DFT results

Q: What does HSE06+BSE give for SrTiO3 [P21/m]?
A: The binding energy of the lowest Q = 0 exciton is 1.849 eV, the photon energy of the first optically allowed exciton resonance is 4.322 eV and the refractive index at 589 nm including excitonic effects is 1.948.
In experiments on SrTiO3 (cubic, Pm-3m), the refractive index is 2.409 (at 589 nm, synthetic).

Q: What does HSE06+BSE give for tetragonal CaWO$_{4}$ [#88] (+1.5% uniaxial strain along [001])?
A: The binding energy of the lowest Q = 0 exciton is 1.529 eV, the photon energy of the first optically allowed exciton resonance is 4.648 eV and the refractive index at 589 nm including excitonic effects is 2.012.
Experimentally, unstrained CaWO4 (scheelite, I41/a) has a refractive index of 1.92 (at 589 nm, mean index).

Q: What does HSE06+BSE give for tetragonal LaAsO$_{4}$ [#141] (remark: doubtful)?
A: The binding energy of the lowest Q = 0 exciton is 0.912 eV and the refractive index at 589 nm including excitonic effects is 1.827.

Task: estimate the G0W0+BSE result for orthorhombic CsRbSbF$_{5}$ [#38].
Answer: binding energy of the lowest Q = 0 exciton 1.617 eV, photon energy of the first optically allowed exciton resonance 6.225 eV and refractive index at 589 nm including excitonic effects 1.588

Q: What does HSE06+BSE give for tetragonal CsRbCaCl$_{4}$ [#107] (-2.4% biaxial strain in the (001) plane)?
A: The binding energy of the lowest Q = 0 exciton is 1.060 eV, the photon energy of the first optically allowed exciton resonance is 5.457 eV and the refractive index at 589 nm including excitonic effects is 1.763.

Task: estimate the HSE06+BSE result for orthorhombic YGaAl$_{3}$N$_{5}$ [#44].
Answer: binding energy of the lowest Q = 0 exciton 0.353 eV and refractive index at 589 nm including excitonic effects 2.353

Q: What does HSE06+BSE give for orthorhombic BiPO$_{4}$ [#63] (at 6 GPa)?
A: The binding energy of the lowest Q = 0 exciton is 0.485 eV, the photon energy of the first optically allowed exciton resonance is 5.024 eV and the refractive index at 589 nm including excitonic effects is 2.159.

Q: What does HSE06+BSE give for monoclinic SrMoO$_{4}$ [#15]?
A: The binding energy of the lowest Q = 0 exciton is 1.510 eV, the photon energy of the first optically allowed exciton resonance is 3.448 eV and the refractive index at 589 nm including excitonic effects is 2.013.
In the lab, SrMoO4 (scheelite, I41/a) shows a refractive index of 1.94 (single crystal).

Q: What does HSE06+BSE give for LiTlZrF6 [P312] (-1.5% biaxial strain in the (0001) plane)?
A: The binding energy of the lowest Q = 0 exciton is 1.940 eV, the photon energy of the first optically allowed exciton resonance is 4.952 eV and the refractive index at 589 nm including excitonic effects is 1.705.

Q: What does HSE06+BSE give for orthorhombic Li$_{2}$TaNbO$_{6}$ [#38] (+1% biaxial strain in the (001) plane)?
A: The binding energy of the lowest Q = 0 exciton is 1.633 eV, the photon energy of the first optically allowed exciton resonance is 3.815 eV and the refractive index at 589 nm including excitonic effects is 1.959.

Task: estimate the HSE06+BSE result for triclinic Pb$_{3}$PO$_{4}$F$_{3}$ [#1].
Answer: binding energy of the lowest Q = 0 exciton 0.741 eV, photon energy of the first optically allowed exciton resonance 4.449 eV and refractive index at 589 nm including excitonic effects 2.011

Q: What does HSE06+BSE give for orthorhombic SiO$_{2}$ [#40]?
A: The binding energy of the lowest Q = 0 exciton is 1.489 eV and the refractive index at 589 nm including excitonic effects is 1.508.
As measured, SiO2 (amorphous) has a refractive index of 1.46 (glass). As measured, SiO2 (α-quartz, P3121) has an exciton binding energy of 0.6 eV (single crystal, approximate, absorption edge minus first exciton peak).